Calculated properties

| Compound | Symmetry | experimental value | Theory | Result |
|---|---|---|---|---|
| CrLuSr3O6 | #167 | - | r2SCAN+U shifted to the HSE06 gap | refractive index n (λ → ∞) 1.94; electronic contribution to the dielectric constant 3.78; real part of the complex refractive index at 589 nm 1.98; long-wavelength birefringence 0.092; 589 nm birefringence 0.104; V_d 37 |
| alpha-cristobalite BeF2 | P41212 | BeF2 (phase not stated): refractive index 1.328 (at 589 nm) | r2SCAN shifted to the HSE06 gap | refractive index n (λ → ∞) 1.31; electronic contribution to the dielectric constant 1.71; real part of the complex refractive index at 589 nm 1.31; long-wavelength birefringence 0.001; 589 nm birefringence 0.001; V_d 150 |
| SrPbCN2Cl2 | #8 | - | r2SCAN shifted to the HSE06 gap | refractive index n (λ → ∞) 1.98; electronic contribution to the dielectric constant 3.93; real part of the complex refractive index at 589 nm 2.04; long-wavelength birefringence 0.321; 589 nm birefringence 0.364; V_d 22 |
| IrTlCs2I6 | #225 | - | r2SCAN+rVV10 shifted to the HSE06 gap | refractive index n (λ → ∞) 2.43; electronic contribution to the dielectric constant 5.91; real part of the complex refractive index at 589 nm 2.92; direct absorption onset at α = 1 μm⁻¹ 2.30 eV; calculated absorption onset relative to the band gap 0.05 eV; direct absorption onset at α = 10 μm⁻¹ 2.55 eV |
| FeCsF3 | #65 | - | r2SCAN+U shifted to the HSE06 gap | refractive index n (λ → ∞) 1.61; electronic contribution to the dielectric constant 2.58; real part of the complex refractive index at 589 nm 1.62; long-wavelength birefringence 0.013; 589 nm birefringence 0.014; V_d 69 |
| NH4Be2BO3F2 | #146 | - | r2SCAN+rVV10 shifted to the HSE06 gap | refractive index n (λ → ∞) 1.48; electronic contribution to the dielectric constant 2.19; real part of the complex refractive index at 589 nm 1.49; long-wavelength birefringence 0.043; 589 nm birefringence 0.045; V_d 100 |
| RhTlRbCl6 | #149 | - | r2SCAN+rVV10 shifted to the HSE06 gap | refractive index n (λ → ∞) 2.15; electronic contribution to the dielectric constant 4.64; long-wavelength birefringence 0.201; 589 nm birefringence 1.609; direct absorption onset at α = 1 μm⁻¹ 0.92 eV; calculated absorption onset relative to the band gap 0.07 eV |
| TiIn2BaF8 | #10 | - | r2SCAN+U shifted to the HSE06 gap | refractive index n (λ → ∞) 1.82; electronic contribution to the dielectric constant 3.30; real part of the complex refractive index at 589 nm 1.92; long-wavelength birefringence 0.111; 589 nm birefringence 0.179; direct absorption onset at α = 1 μm⁻¹ 2.65 eV |
| Ga3TlCl8 | #12 | - | r2SCAN+rVV10 shifted to the HSE06 gap | refractive index n (λ → ∞) 1.80; electronic contribution to the dielectric constant 3.24; real part of the complex refractive index at 589 nm 1.84; long-wavelength birefringence 0.042; 589 nm birefringence 0.045; V_d 29 |
| Sn2SiS4 | P21/c | - | r2SCAN+rVV10 shifted to the HSE06 gap | refractive index n (λ → ∞) 2.68; electronic contribution to the dielectric constant 7.17; real part of the complex refractive index at 589 nm 2.93; long-wavelength birefringence 0.161; 589 nm birefringence 0.216; direct absorption onset at α = 1 μm⁻¹ 2.73 eV |
| AgLaBaTeSe2 | #63 | - | r2SCAN+rVV10 shifted to the HSE06 gap | refractive index n (λ → ∞) 2.58; electronic contribution to the dielectric constant 6.63; real part of the complex refractive index at 589 nm 2.83; long-wavelength birefringence 0.068; 589 nm birefringence 0.112; direct absorption onset at α = 1 μm⁻¹ 2.56 eV |
| CsLa2CuSeS3 | Cmcm | - | r2SCAN+rVV10 shifted to the HSE06 gap | refractive index n (λ → ∞) 2.39; electronic contribution to the dielectric constant 5.69; real part of the complex refractive index at 589 nm 2.56; long-wavelength birefringence 0.141; 589 nm birefringence 0.237; direct absorption onset at α = 1 μm⁻¹ 3.14 eV |
| TiAg2F6 | #162 | - | r2SCAN shifted to the HSE06 gap | refractive index n (λ → ∞) 1.70; electronic contribution to the dielectric constant 2.88; real part of the complex refractive index at 589 nm 1.73; long-wavelength birefringence 0.007; 589 nm birefringence 0.005; V_d 28 |
| Ag2P2O7 | #12 | - | r2SCAN shifted to the HSE06 gap | refractive index n (λ → ∞) 2.32; electronic contribution to the dielectric constant 5.38; real part of the complex refractive index at 589 nm 3.66; long-wavelength birefringence 1.010; 589 nm birefringence 3.150; direct absorption onset at α = 1 μm⁻¹ 2.17 eV |
| EuNaAs2O7 | #5 | - | r2SCAN shifted to the HSE06 gap | refractive index n (λ → ∞) 1.65; electronic contribution to the dielectric constant 2.73; real part of the complex refractive index at 589 nm 1.67; long-wavelength birefringence 0.035; 589 nm birefringence 0.039; V_d 41 |
| Ti2Ra3S7 | #139 | - | r2SCAN+rVV10 shifted to the HSE06 gap | refractive index n (λ → ∞) 3.22; electronic contribution to the dielectric constant 10.3; real part of the complex refractive index at 589 nm 3.67; long-wavelength birefringence 0.328; 589 nm birefringence 0.213; direct absorption onset at α = 1 μm⁻¹ 0.81 eV |
| EuAtCl | #62 | - | r2SCAN+rVV10 shifted to the HSE06 gap | refractive index n (λ → ∞) 2.06; electronic contribution to the dielectric constant 4.24; real part of the complex refractive index at 589 nm 2.12; long-wavelength birefringence 0.032; 589 nm birefringence 0.038; V_d 24 |
| Bi3Sr2BaNa3 | #38 | - | r2SCAN shifted to the HSE06 gap with spin–orbit coupling | refractive index n (λ → ∞) 3.32; electronic contribution to the dielectric constant 11.0; real part of the complex refractive index at 589 nm 3.69; long-wavelength birefringence 0.037; 589 nm birefringence 0.398; direct absorption onset at α = 1 μm⁻¹ 0.67 eV |
| Ca3FeN3 | Cmcm | - | r2SCAN shifted to the HSE06 gap | refractive index n (λ → ∞) 2.52; electronic contribution to the dielectric constant 6.34; real part of the complex refractive index at 589 nm 2.41; long-wavelength birefringence 0.423; 589 nm birefringence 0.178; direct absorption onset at α = 1 μm⁻¹ 1.85 eV |
| InCdBr3 | #62 | - | r2SCAN+rVV10 shifted to the HSE06 gap | refractive index n (λ → ∞) 2.23; electronic contribution to the dielectric constant 4.96; real part of the complex refractive index at 589 nm 2.36; long-wavelength birefringence 0.007; 589 nm birefringence 0.027; V_d 12 |
| Al2MgSe2S2 | #166 | - | r2SCAN+rVV10 shifted to the HSE06 gap | refractive index n (λ → ∞) 2.25; electronic contribution to the dielectric constant 5.06; real part of the complex refractive index at 589 nm 2.34; long-wavelength birefringence 0.009; 589 nm birefringence 0.011; V_d 20 |
| Ce2LiI6 | #2 | - | r2SCAN+rVV10 shifted to the HSE06 gap | refractive index n (λ → ∞) 2.29; electronic contribution to the dielectric constant 5.24; real part of the complex refractive index at 589 nm 1.99; long-wavelength birefringence 0.522; 589 nm birefringence 0.274; direct absorption onset at α = 1 μm⁻¹ 0.95 eV |
| K3La2TbSe6 | C2/m | - | r2SCAN+rVV10 shifted to the HSE06 gap | refractive index n (λ → ∞) 2.26; electronic contribution to the dielectric constant 5.09; real part of the complex refractive index at 589 nm 2.40; long-wavelength birefringence 0.129; 589 nm birefringence 0.173; V_d 11 |
| In2Co4SrGe4 | #121 | - | r2SCAN shifted to the HSE06 gap | refractive index n (λ → ∞) 5.48; electronic contribution to the dielectric constant 30.0; real part of the complex refractive index at 589 nm 4.49; long-wavelength birefringence 0.424; 589 nm birefringence 0.288; direct absorption onset at α = 1 μm⁻¹ 0.67 eV |
| ZrSc2Na2Se6 | #12 | - | r2SCAN+rVV10 shifted to the HSE06 gap | refractive index n (λ → ∞) 2.62; electronic contribution to the dielectric constant 6.88; real part of the complex refractive index at 589 nm 2.98; long-wavelength birefringence 0.315; 589 nm birefringence 0.555; direct absorption onset at α = 1 μm⁻¹ 2.55 eV |
| CsCoRuF6 | P-1 | - | r2SCAN+U shifted to the HSE06 gap | refractive index n (λ → ∞) 1.60; electronic contribution to the dielectric constant 2.55; real part of the complex refractive index at 589 nm 1.62; long-wavelength birefringence 0.026; 589 nm birefringence 0.047; direct absorption onset at α = 1 μm⁻¹ 2.87 eV |
| Pm3TmS6 | R-3 | - | r2SCAN+rVV10 shifted to the HSE06 gap | refractive index n (λ → ∞) 2.34; electronic contribution to the dielectric constant 5.49; real part of the complex refractive index at 589 nm 2.47; long-wavelength birefringence 0.035; 589 nm birefringence 0.037; V_d 15 |
| SnAgF6 | #2 | - | r2SCAN shifted to the HSE06 gap | refractive index n (λ → ∞) 1.58; electronic contribution to the dielectric constant 2.49; real part of the complex refractive index at 589 nm 1.62; long-wavelength birefringence 0.135; 589 nm birefringence 0.166; V_d 14 |
| ULa2Cs3S6 | #12 | - | r2SCAN+rVV10 shifted to the HSE06 gap | refractive index n (λ → ∞) 2.37; electronic contribution to the dielectric constant 5.60; real part of the complex refractive index at 589 nm 2.08; long-wavelength birefringence 0.322; 589 nm birefringence 0.173; direct absorption onset at α = 1 μm⁻¹ 0.94 eV |
| GaRb5Cl6 | #12 | - | r2SCAN+rVV10 shifted to the HSE06 gap | refractive index n (λ → ∞) 1.64; electronic contribution to the dielectric constant 2.70; real part of the complex refractive index at 589 nm 1.67; long-wavelength birefringence 0.001; 589 nm birefringence 0.001; V_d 31 |
| GaFeLi2O4 | #10 | - | r2SCAN+U shifted to the HSE06 gap | refractive index n (λ → ∞) 1.96; electronic contribution to the dielectric constant 3.83; real part of the complex refractive index at 589 nm 2.01; long-wavelength birefringence 0.121; 589 nm birefringence 0.142; V_d 24 |
| HfCu2BaS4 | #23 | - | r2SCAN shifted to the HSE06 gap | refractive index n (λ → ∞) 2.41; electronic contribution to the dielectric constant 5.82; real part of the complex refractive index at 589 nm 2.60; long-wavelength birefringence 0.059; 589 nm birefringence 0.087; direct absorption onset at α = 1 μm⁻¹ 2.58 eV |